DFT results

r2SCAN+rVV10 with HSE06 band edges predicts that a film of P42/mnm TiO2(110) on I-42d CdSnP2(101) has a valence band offset (TiO2 relative to CdSnP2) of -2.55 eV and a conduction band offset (TiO2 relative to CdSnP2) of -0.373 eV.

r2SCAN+rVV10 with HSE06 band edges gives F-43m SiC(110) on Pmn21 Te2SO7(010) a valence band offset (SiC relative to Te2SO7) of 2.35 eV and a conduction band offset (SiC relative to Te2SO7) of -0.252 eV.